DFT results

| compound | space group | case | method | calculated band gap [eV] | experimental value |
|---|---|---|---|---|---|
| silver(I) bromide (AgBr) | - | atomically thin sheet, at the lattice parameters of AgI | DFT-HSE06 | 3.10 | - |
| HfSeO | - | atomically thin sheet, in-plane ε<sub>xx</sub> = ε<sub>yy</sub> = +2% | HSE06@PBE | 2.25 | - |
| orthorhombic potassium niobium oxide | - | (100) biaxial strain, ε = -2.25% | DFT-r2SCAN | 2.08 | - |
| Zn4Se3S | Pm-3m | - | DFT-HSE06 | 0.00 | - |
| orthorhombic niobia (Nb<sub>2</sub>O<sub>5</sub>) | Pbam, no. 55 | [010] axis strained uniaxially by +0.5% | DFT-r2SCAN | 3.04 | unstrained Nb2O5 (phase not stated): band gap = 3.49 eV |
| rhombohedral Ba<sub>2</sub>LaTaO<sub>6</sub> | R-3, no. 148 | - | DFT-r2SCAN | 4.22 | - |
| cubic barium chloride | Fm-3m, no. 225 | [001] axis strained uniaxially by -0.75% | DFT-PBE | 5.51 | - |
| TaNS | C2/m | - | HSE06@PBE | 2.10 | - |